Computed values

crystal	space group	method	result
KAgLaCl5	C2/c	r2SCAN+rVV10	hole effective mass at 7° from the a* axis 8.3 mₑ; mh* along b 12 mₑ; m* of holes at 7° from the c-axis 25 mₑ
NaAg2AsS4	I-42m	r2SCAN meta-GGA	mh (∥ ab) 1.2 mₑ; hole effective mass along the c axis 0.68 mₑ
C₂H₅O₃Re	P2₁/c	r2SCAN+rVV10	hole mass along an axis tilted 10° from [101̄] 5.9 mₑ; mh* along b 16 mₑ; hole effective mass at 30° from the a* axis 42 mₑ
Nb₂Sr₄O₉	P6₃/m	r2SCAN meta-GGA	mh (∥ ab) 3.9 mₑ; hole effective mass along the c axis 18 mₑ